Calculated properties

Calculations on (diisopropylamino)silane adsorbed on a-SiO2 slab with 4.1 surface OH per nm² (1.45 nm² cell, gas at 10 Pa) with transition-state theory on HSE06-D3(BJ)//r2SCAN+rVV10 (remark: not checked against measurements; one patch of a glass that a learned potential made; the reference surface relaxed to a lower form; the slab has a lower form) yield a base-10 logarithm of the equilibrium fractional coverage of the intact adsorbate at 250 °C, without reactions of -5.0.
Calculations on NH3 adsorbed on a full inhibitor layer of (dimethylamino)trimethylsilane (bound by SiMe3(NMe2) → SiC5H14N* + ½ H2; 1.9 per nm²) on bare (0001) face of ruthenium (1.57 nm² cell, gas at 10 Pa) with transition-state theory on r2SCAN+rVV10 (remark: this method missed its lab check on layers' densities and losses) yield a base-10 logarithm of the equilibrium fractional coverage of the intact adsorbate at 250 °C, without reactions of -4.8.
Calculations on tricarbonyl(trimethylenemethane)ruthenium adsorbed on a full inhibitor layer of (dimethylamino)trimethylsilane (bound by SiMe3(NMe2) + H* → SiC3H9* + C2H7N; 2.5 per nm²), less one molecule per cell, on a-HfO2 slab with 6.7 surface OH per nm² (1.19 nm² cell, gas at 10 Pa) with transition-state theory on HSE06-D3(BJ)//r2SCAN+rVV10 (remark: not checked against measurements; one patch of a glass that a learned potential made; with estimated vibrations) yield a base-10 logarithm of the equilibrium fractional coverage of the intact adsorbate at 250 °C, without reactions of -5.7.
Calculations on MoOF4 adsorbed on a full inhibitor layer of acetic acid (bound by AcOH + NH2* → C2H3O2* + NH3; 4.3 per nm²) on amorphous Si3N4 with 4.3 NH2 and 4.3 NH per nm² (1.16 nm² cell, gas at 10 Pa) with transition-state theory on optB88-vdW//r2SCAN+rVV10 (remark: not checked against measurements; one patch of a glass that a learned potential made; the slab has a lower form; with estimated vibrations) yield a base-10 logarithm of the equilibrium fractional coverage of the intact adsorbate at 400 °C, without reactions of -2.8.
With transition-state theory on optB88-vdW//r2SCAN+rVV10, we obtain for TaCl5 adsorbed on a full inhibitor layer of aniline (bound by aniline → C6H6N* + ½ H2; 2.0 per nm²), less one molecule per cell, on bare W(110) (1.48 nm² cell, gas at 10 Pa) (remark: not checked against measurements; with estimated vibrations) a base-10 logarithm of the equilibrium fractional coverage of the intact adsorbate at 400 °C, without reactions of 0.0.
Calculations on HCOOH adsorbed on a-Al2O3 slab with 7.2 surface OH per nm² (1.11 nm² cell, gas at 10 Pa) with transition-state theory on r2SCAN+rVV10 (remark: not checked against measurements; includes a surface proton's move; one patch of a glass that a learned potential made; the slab has a lower form) yield a base-10 logarithm of the equilibrium fractional coverage of the intact adsorbate at 250 °C, without reactions of -1.0.
With transition-state theory on optB88-vdW//r2SCAN+rVV10, we obtain for trimethylindium adsorbed on TiN (100), bare (1.16 nm² cell, gas at 10 Pa) (remark: not checked against measurements) a base-10 logarithm of the equilibrium fractional coverage of the intact adsorbate at 250 °C, without reactions of -2.6.